With TM, we obtain for Cu2 Pd3 [R$\bar{3}$m] a density of states within about 0.2 eV of the Fermi level of 0.996 states/eV per atom.

With WC, we obtain for BaLaTi2N5 [P4/mmm] (on the lattice of BaLaTi2O5) a density of states within about 0.2 eV of the Fermi level of 0.608 states/eV per atom.

Calculations on Pd3 Si5 Ta1 [Imm2] with MS-PBEl yield a density of states within about 0.2 eV of the Fermi level of 0.436 states/eV per atom.

With PET-OMat-S (machine-learned potential), we obtain for Ge1 Pt4 [P$\bar{1}$] a lowest optical phonon at the zone centre (negative if imaginary) of 49.02 cm⁻¹.

Calculations on Nb1 Pd5 V4 [P4/mmm] with r2SCAN meta-GGA yield a density of states within about 0.2 eV of the Fermi level of 0.917 states/eV per atom.

With PET-OMat-S (machine-learned potential), we obtain for Ti3Ru5 [P4/mmm] (remark: without LO-TO splitting) a top optical phonon of 330 cm-1.

With rev-vdW-DF2, we obtain for silicon monotelluride (SiTe) [Cmc2$_1$] (+0.75% uniaxial strain along [001]) a volume of 28.7 Å³/atom.

With AM05, we obtain for VNi7Ge2 [I4/mmm] a density of states within about 0.2 eV of the Fermi level of 0.428 states/eV per atom.

With r²SCAN-L, we obtain for In3 P2 Sb1 [I4/mmm] (at 3 GPa) a density of states within about 0.2 eV of the Fermi level of 0.503 states/eV per atom.

With r2SCAN meta-GGA, we obtain for Ga4 O12 Sc1 Y3 [Pm] a transverse speed of sound in a polycrystal of 3.907 km/s and an elastic Debye temperature of 588.9 K.

With rev-vdW-DF2, we obtain for CsLuCl2Br2 [R3m] a mean electron mass of 0.34 m_e.

Calculations on Ir2 La1 Zn2 [I4/mmm] with HSE06 hybrid DFT yield a bulk modulus of 117 GPa.